{"compound": "otherwise clean GaAs(111)A with the 2×2 reconstruction", "system": "reaction H2(g) + Cl* → H* + HCl(g) (exchange with a surface group; the molecule's H atom bonds to the surface group's Cl atom, and the rest of the molecule stays on the surface) at a surface Ga atom, next to an H-covered As atom, in-plane cell area 1.66 nm²", "method": "ωB97M-V//r2SCAN+rVV10", "remark": "not checked against measurements", "energy barrier from a local minimum to a saddle point, largest along the path [eV]": 1.16, "transition-state energy relative to the separated reactants [eV]": 1.06, "reverse barrier relative to an intermediate state [eV]": 0.68, "E_a,overall incl. desorption (largest energy increase from any state to a later one) [eV]": 1.27}
{"compound": "Ruddlesden-Popper-type Ca5Zr4O13", "system": "clamped (fixed-strain) response of stress-free Cmc2_1, a ≤ b on the ideal Ruddlesden-Popper axes, one domain, 0 K", "method": "r2SCAN+rVV10 with PBEsol's Born charges and ε∞", "remark": "not checked against measurements", "c-axis relative permittivity between −1 and +1 MV/cm": 27.7, "c-axis induced polarization at E = 1 MV/cm [μC/cm²]": 2.37, "energy stored per unit volume in a 1 MV/cm field parallel to c [J/cm³]": 1.18}